Computed values

Q: What does transition-state theory on r2SCAN+rVV10 give for the reaction Si-O + NH3 → Si-NH2 + H-O of one molecule with one Si-O bond in amorphous-phase La₂Si₂O₇ (at a representative 1.71 Å Si–O bond, with the attacked Si coordinated by 4 O, and the leaving O by 2 Si and 1 La at 88° and 127° to that bond) (remark: not checked against measurements; a learned potential made the glass; other bonds change too; the search is unsure in glasses with a metal; the highest of 2 saddles; rough, as the saddle's unstable mode wasn't resolved; includes a lasting rearrangement of the glass; a higher saddle may lie on the way; no tunnelling or back reaction)?
A: The log10 of the number of reactions per bond per second at 400 °C when equilibrated with the gas at 1 bar is -10.7 and the log10 of the number of reactions per bond per second at 900 °C when equilibrated with the gas at 1 bar is -4.0.